| Formula | Symmetry | System | Theory | Remark | net unpaired spin inside the atomic Voronoi polyhedron [electrons] |
|---|---|---|---|---|---|
| beta-Si3N4 | P63/m, #176 | missing N atom complexed with a C-on-N substitution, charge +1, spin 1/2, on the N site with 3 Si at a mean 1.74 Å and the N site with 3 Si at a mean 1.74 Å, about C1 symmetry, nucleus: Si with 3 N at 1.73 to 1.75 Å and 1 C at 1.85 Å, 1.85 Å from the atom with the most spin | r2SCAN on HSE06 geometries | this charge is never the stable one | 0.009 |
| Si2N2O | Cmc21 | Cu on Si's site, charge +1, spin 2, about C1 symmetry, nucleus: Si with 1 O at 1.61 Å and 3 N at 1.71 to 1.74 Å, 3.19 Å from the atom with the most spin | PBEsol on HSE06 geometries | - | 0.004 |